InNaSi$_{2}$O$_{6}$ pyroxene | r2SCAN | ρ 4.13 g/cm^3 | signed distance to the hull of all other phases (positive above) -23 meV/atom | cohesion energy 5.62 eV atom⁻¹ [expt.: density 4.13 g/cm³ (pyroxene, calculated from X-ray cell)]
double perovskite InAgCs$_{2}$F$_{6}$ in Fm$\bar{3}$m | HSE06 | theoretical band gap 4.09 eV
InSbSe in Pnma, (001) surface | r2SCAN+rVV10 | ionisation energy 5.33 eV
LiAlO2 in Pna21 | G0W0 from r2SCAN, before the exciton | theoretical E$_{g}$ (G0W0, no excitonic correction) 8.58 eV